{"compound": "thermal atomic layer deposition of Ir by sequential exposure of Ir(111) to (η⁵-C₅H₄Et)Ir(η⁴-1,5-C₈H₁₂) and CH3CH2OH", "system": "doses: 10 Pa for 2 s then 100 Pa for 10 s, with 5 s purges, cod: 1,5-cyclooctadiene", "method": "a mean-field microkinetic model on RPBE//rev-vdW-DF2 (worse than guessing on published processes)", "remark": "this model missed its lab check; the model has no sink for the precursor's carbon, so any that stays limits growth; no growth of Ir; that may be false, as this functional puts deposition too far uphill", "net Ir deposition per ALD cycle at 100 °C [atoms/nm²]": 0.00, "net Ir deposition per ALD cycle at 200 °C [atoms/nm²]": 0.00, "net Ir deposition per ALD cycle at 300 °C [atoms/nm²]": 0.00, "net Ir deposition per ALD cycle at 400 °C [atoms/nm²]": 0.00}
{"compound": "amorphous HfO2 with 6.7 F per nm²", "system": "reaction Hf(acac)2* + F* + Hacac(g) → Hf(acac)3* + HF(g) at a top Hf atom (originally bonded to 5 F and 1 O), 1.19 nm² cell", "method": "r2SCAN+rVV10", "remark": "not checked against measurements; a state may be metastable; crowded by its periodic images; one patch of a glass that a learned potential made; the surface is metastable, as it has a lower form", "energy change on ligand uptake [eV]": -0.07}
{"compound": "solid CuCl2", "space_group": "C2/m", "system": "etch reaction CuCl2(s) + 2 PMe3(g) → CuCl2(PMe3)2(g)", "method": "HSE06-D3(BJ)//r2SCAN+rVV10", "remark": "only r2SCAN+rVV10 has a lab check's verdict", "ΔE_rxn per atom removed (overall reaction) [eV]": -0.88}
{"compound": "the gas-phase reaction CH3Br → CH2Br + H", "method": "a collision-limit estimate on CCSD(T)//PBE0-D3(BJ)", "remark": "not checked against measurements", "upper-limit estimate of log10(k∞ / s⁻¹) at T = 200 °C": -29.0, "upper-limit estimate of log10(k∞ / s⁻¹) at T = 300 °C": -20.8, "upper-limit estimate of log10(k∞ / s⁻¹) at T = 400 °C": -15.1}
{"compound": "isolated TiO2(110) slab of 12 cation layers cleaved from bulk anatase (I41/amd)", "system": "H2O coverage of 1 per 25 Å² on each side", "method": "one-shot HSE06 on r2SCAN+rVV10 orbitals and geometries", "remark": "not checked against measurements; sensitive to the arrangement of H", "IP − IP_bare (each from the bulk valence band edge and averaged over both faces) [eV]": 0.57}
{"compound": "zinc-blende SiGe", "space_group": "F-43m", "system": "P on Si's site next to interstitial H, an ordered alloy, charge +1, spin 1/2, about C3v symmetry, nucleus: Si with 4 Ge at 2.39 to 2.40 Å, 5.79 Å from the atom with the most spin, mean of 3 alike", "method": "r2SCAN on HSE06 geometries", "remark": "this charge is never the stable one; the isotropic part lacks core polarization", "Fermi-contact hyperfine coupling a for silicon-29 [MHz]": -24.8, "anisotropic ²⁹Si hyperfine constant b (A∥ = a + 2b) [MHz]": -2.39}
{"compound": "isolated slab with 5 metal-atom layers built from bulk ferroelectric Pca21 ZrO2 in the (111) orientation", "system": "polar axis along c, under -3% biaxial strain, clean surfaces labeled by the as-cut polarization", "method": "r2SCAN+rVV10", "remark": "not checked against measurements; the film left that phase as it relaxed, and what it became depends on the search; the k-mesh can miss a band edge", "ionization energy (IE) of the surface toward which the polarization points [eV]": 7.44, "ionization potential (IP) of the negative polar face [eV]": 7.44, "χ (P⁺ surface) [eV]": 3.09, "E_vac − E_CBM at the negative polar face [eV]": 3.09, "theoretical bandgap (counting any surface states) [eV]": 4.35}
{"compound": "H-covered GaN(0001) surface", "system": "neutral Mg atom on Ga's site, θ(H) = 3/4, in-plane cell area 1.05 nm²", "method": "RPBE//r2SCAN+rVV10", "remark": "r2SCAN+rVV10 missed its lab check; includes a rearrangement of the surface; other bonds change too; the polar slab has an unscreened field", "segregation energy from the fifth atomic layer to the top atomic layer (a covered site) (negative if favourable) [eV]": -0.52}
{"compound": "reaction Rh(acac)(CO)2* + H* → Rh(CO)2* + Hacac* on Rh(211)", "system": "Hacac: acetylacetone (enol), acac: acetylacetonate", "method": "RPBE//rev-vdW-DF2", "activation energy relative to the separately adsorbed reactants [eV]": 0.72}
{"compound": "Mg–S pair (neutral atoms, isolated)", "system": "for the lowest state found, signed by the polarity of the sulfur end", "method": "scalar-relativistic r2SCAN", "electric dipole moment at an internuclear distance of 0.4 Å [D]": -0.48, "electric dipole moment at an internuclear distance of 0.45 Å [D]": -0.71, "electric dipole moment at an internuclear distance of 0.5 Å [D]": -0.95, "electric dipole moment at an internuclear distance of 0.6 Å [D]": -1.09, "electric dipole moment at an internuclear distance of 0.7 Å [D]": -1.28, "electric dipole moment at an internuclear distance of 0.8 Å [D]": -1.29}
{"compound": "CHCHCCHCHC(ads) → CHCCHCHC(ads) + CH(ads) on Co(0001)", "method": "r2SCAN+rVV10//rev-vdW-DF2", "remark": "not checked against measurements; its magnetic state may differ from rev-vdW-DF2's", "energy change of the surface reaction, each species adsorbed on its own [eV]": 0.06}
{"compound": "gas-phase reaction CuI → Cu + I", "method": "PBE0-D3(BJ)", "ΔH_diss(298 K) of the bond [kJ mol⁻¹]": 266.7, "molar reaction entropy Δ_rS_m at 298 K and 1 bar [J/(mol K)]": 91}
{"compound": "transition state for the oxidative addition reaction MoI4 + NH3 → MoH(NH2)I4 in the gas phase", "system": "S = 1 pathway", "method": "ωB97X-D3(BJ)", "magnitude of the imaginary vibrational frequency [cm⁻¹]": 418, "net Hirshfeld charge on the first reactant moiety [e]": -0.11, "net spin population (α − β) on the first reactant moiety": 1.25}
{"compound": "AbC AcB-stacked antiparallel bilayer SnS2", "system": "out-of-plane pressure of 1 GPa, stacking labeled bottom to top, anions in uppercase", "method": "DFT-LDA", "remark": "not checked against measurements", "E_VBM − E_vac (top side) [eV]": -6.760, "CB edge position vs. top vacuum level [eV]": -5.493}
{"compound": "2H-AlN", "system": "silicon-oxygen pair (SiAl–ON), lowest-energy configuration for each charge state", "method": "HSE06 hybrid DFT", "remark": "not checked against measurements", "ΔEf (q = 0) at a hydrostatic volume change ΔV/V0 = -1.5% [meV]": 45, "ΔEf (q = 0) at a hydrostatic volume change ΔV/V0 = +1.5% [meV]": -47, "strain-induced shift in formation energy under -2% in-plane biaxial strain on (001), charge state q = 0 [meV]": 34, "strain-induced shift in formation energy under +2% in-plane biaxial strain on (001), charge state q = 0 [meV]": -148, "ΔE_form (-1% strain, uniaxial stress ∥ [100], q = 0, most stable orientation) [meV]": -45, "ΔE_form (+1% strain, uniaxial stress ∥ [100], q = 0, most stable orientation) [meV]": -60}
{"compound": "initially bare Mo(100), after adsorbing 5.1 Cl per nm²", "system": "reaction Cl(g) → Cl(surface), 0.79 nm² cell", "method": "rev-vdW-DF2//r2SCAN+rVV10", "remark": "r2SCAN+rVV10 missed its lab check; a rebuilt layer, which a real surface needn't reach; r2SCAN+rVV10's magnetism here may be an artefact", "coverage-averaged reaction energy, 0 → this coverage [eV]": -4.58}
{"compound": "the reaction Al(Me-amd)* → Al* + Me-amd* on Al/Rh-terminated RhAl(110)", "system": "Me-amd: N,N'-dimethylacetamidinate", "method": "optB88-vdW//rev-vdW-DF2", "remark": "the same calculation in rev-vdW-DF2 missed its lab check; DFT didn't follow the whole path", "forward activation barrier from the adsorbed reactant [eV]": 1.28}
{"compound": "a 5-layer stack of WSe2 in AbA BcB CbC AcA CaC stacking", "system": "sites lettered from the bottom, anions in capitals", "method": "rev-vdW-DF2", "remark": "not checked against measurements", "in-plane lattice parameter a constrained to the monolayer value [angstrom]": 3.299, "interlayer binding energy per interface [meV/Å^2]": 22.79, "out-of-plane potential difference (top minus bottom, in vacuum) [mV]": -0.1, "out-of-plane 2D polarization (positive upward) [pC/m]": -0.001}
{"compound": "aqueous cleavage of the B-O bond of B(OH)2-OSi(OH)3 (a cluster model of borosilicate glass) by water (helped by NH4⁺)", "system": "3 additional explicit water molecules, 1 M etchant, associative mechanism", "method": "ωB97M-V/SMD//B3LYP-D4", "remark": "this method missed its lab check", "electronic energy ΔE of the prereaction complex referenced to the free reactants [kJ mol⁻¹]": -52.7, "electronic energy of the first transition state (B-O bond formation) relative to the separated reactants [kJ mol⁻¹]": -26.2, "electronic energy of formation of the first intermediate (adduct) from the isolated reactants [kJ mol⁻¹]": -38.1, "TS2 electronic energy (H transfer, vs. free reactants) [kJ mol⁻¹]": -24.3, "electronic energy of the second intermediate (adduct) relative to the isolated reactants [kJ mol⁻¹]": -23.9, "E_elec of the B–O cleavage/H-transfer transition state TS3 relative to the sum of the isolated reactant energies [kJ mol⁻¹]": 0.2}
{"compound": "amorphous SiO2 with 4.1 OH groups/nm²", "system": "C atom (in C16H41HfN4; bonded to 2 H, N and C; C-N 1.45 Å, C-C 1.52 Å; one of 5 alike) of reacted Hf(NEt2)4 (turned into C16H41HfN4 (with H from the slab, on O)), adsorption density 0.34 nm⁻²", "method": "HSE06 ΔSCF on r2SCAN+rVV10 geometries", "remark": "not checked against measurements; one small patch, and a learned potential made the glass; the surface is metastable, as it has a lower form; other products may be lower", "core-level C 1s binding-energy shift (relative to C bonded to 2 H, N and C in gaseous Hf(NEt2)4) [eV]": 0.03}
{"compound": "Cl⁺ fragment ion production via e⁻ + Mg(SiH3)Cl → Mg(SiH3) + Cl⁺ + 2e⁻ in the gas phase", "method": "r2SCAN-D4//ωB97X-D3(BJ)", "remark": "not checked against measurements", "Eth (thermochemical, 0 K) [eV]": 17.82}
{"compound": "reaction PtO(OH)(g) + e⁻ → Pt(OH)⁺(g) + O(g) + 2e⁻", "method": "B2GP-PLYP-D3(BJ)//ωB97X-D3(BJ)", "remark": "not checked against measurements; spin-contaminated", "Eth (thermochemical, 0 K) [eV]": 13.53}
{"compound": "bare Ru(0001) versus amorphous HfO2 with 6.7 OH per nm²", "system": "initial uptake of HfCl4 after the inhibitor C6H6 (100 Pa; a full layer wherever it stays), precursor at 10 Pa", "method": "transition-state theory on rev-vdW-DF2//r2SCAN+rVV10 (no better than guessing on published processes)", "remark": "this method missed its lab check on sticking probabilities; first steps on ideal surfaces, not a film's selectivity; one patch of a glass that a learned potential made; the limits are for a further step that takes 1 s or no time; this approach missed its lab check on selectivity; uptake on HfO2 may be too high; uptake on Ru(0001) is rough", "log10 uptake-rate ratio, Ru(0001) over HfO2, at 150 °C (lower bound)": -17.8, "upper bound of log_10(r_Ru(0001)/r_HfO2), r = uptake rate, at 150 °C": -10.6}
{"compound": "the gas-phase dissociative ionization e⁻ + GeHFCl2 → GeHCl2⁺ + F + 2 e⁻", "method": "ωB97M-V//ωB97X-D3(BJ)", "remark": "not checked against measurements", "Eth (thermochemical, 0 K) [eV]": 13.41}